First-principles data

TaMo2 [P-3m1]
functional: r2SCAN
CIELAB lightness L*: 80
CIELAB a*: 1
b*: -1
colour coordinate C* (CIELAB): 1

Hf-Rh compound Hf₂Rh₃ [No. 12]
functional: r2SCAN
CIELAB lightness L*: 76
CIELAB a*: 1
b*: 4
colour coordinate C* (CIELAB): 4

actinium platinum silicide AcPt₂Si₂ [No. 129]
functional: r2SCAN
CIELAB lightness L*: 73
CIELAB a*: 2
b*: 13
colour coordinate C* (CIELAB): 14

Nb-Pt-In compound NbPt₉In₂ [No. 123]
functional: r2SCAN
CIELAB lightness L*: 84
CIELAB a*: -2
b*: 3
colour coordinate C* (CIELAB): 4

La-Rh-Ga compound La₅Rh₂Ga₅ [No. 12]
functional: r2SCAN
CIELAB lightness L*: 78
CIELAB a*: 2
b*: 2
colour coordinate C* (CIELAB): 3

LaZrAsO [No. 129]
functional: r2SCAN
CIELAB lightness L*: 62
CIELAB a*: -1
b*: -5
colour coordinate C* (CIELAB): 5

Na-Sr-Zn compound Na₂Sr₂Zn [No. 139]
functional: r2SCAN
CIELAB lightness L*: 89
CIELAB a*: 1
b*: 11
colour coordinate C* (CIELAB): 11

copper germanide Cu₂Ge [No. 62]
functional: r2SCAN
CIELAB lightness L*: 87
CIELAB a*: 2
b*: 7
colour coordinate C* (CIELAB): 7

Ti₂VIr₂CuAl₂ [No. 115]
functional: r2SCAN
CIELAB lightness L*: 76
CIELAB a*: 1
b*: -1
colour coordinate C* (CIELAB): 2

Sr3Pt2In3 [C2/m]
functional: r2SCAN
CIELAB lightness L*: 81
CIELAB a*: -2
b*: 8
colour coordinate C* (CIELAB): 9

Sc-Rh-Ir compound ScRhIr₆ [No. 225]
functional: r2SCAN
CIELAB lightness L*: 89
CIELAB a*: 0.00
b*: 3
colour coordinate C* (CIELAB): 3

Pd-Pt-Cu compound Pd₂Pt₃Cu₃ [No. 12]
functional: r2SCAN
CIELAB lightness L*: 85
CIELAB a*: 1
b*: 3
colour coordinate C* (CIELAB): 4

Fe-Ni compound FeNi₅ [No. 65]
functional: r2SCAN
CIELAB lightness L*: 86
CIELAB a*: 0.00
b*: 0.00
colour coordinate C* (CIELAB): 1

La-Ni-Pd-Ga compound La₂NiPd₃Ga₄ [No. 115]
functional: r2SCAN
CIELAB lightness L*: 80
CIELAB a*: 2
b*: 8
colour coordinate C* (CIELAB): 8

magnesium rhodium boride Mg₃Rh₅B₂ [No. 127]
functional: r2SCAN
CIELAB lightness L*: 76
CIELAB a*: 0.00
b*: 1
colour coordinate C* (CIELAB): 1

Ir-Ga compound IrGa [No. 12]
functional: r2SCAN
CIELAB lightness L*: 76
CIELAB a*: -1
b*: -1
colour coordinate C* (CIELAB): 2

Hf-Mn compound Hf₄Mn [No. 87]
functional: r2SCAN
CIELAB lightness L*: 77
CIELAB a*: 0.00
b*: -1
colour coordinate C* (CIELAB): 1

yttrium copper phosphide Y₂Cu₄P₅ [No. 139]
functional: r2SCAN
CIELAB lightness L*: 71
CIELAB a*: 0.00
b*: 7
colour coordinate C* (CIELAB): 7

CaAu2In3 [Pmc21]
functional: r2SCAN
CIELAB lightness L*: 87
CIELAB a*: 1
b*: 2
colour coordinate C* (CIELAB): 2

Zn-In compound ZnIn [No. 11]
functional: r2SCAN
CIELAB lightness L*: 92
CIELAB a*: 0.00
b*: -2
colour coordinate C* (CIELAB): 2

lanthanum gallium germanide LaGaGe [No. 156]
functional: r2SCAN
CIELAB lightness L*: 74
CIELAB a*: 1
b*: 0.00
colour coordinate C* (CIELAB): 1

barium indium germanide BaIn₂Ge₂ [No. 139]
functional: r2SCAN
CIELAB lightness L*: 77
CIELAB a*: 1
b*: 0.00
colour coordinate C* (CIELAB): 1

Zr2TiZnN [P4/mmm]
functional: r2SCAN
CIELAB lightness L*: 76
CIELAB a*: 2
b*: -3
colour coordinate C* (CIELAB): 4

NH4AgBr3 [P-4m2]
functional: r2SCAN
CIELAB lightness L*: 47
CIELAB a*: 13
b*: 60
colour coordinate C* (CIELAB): 62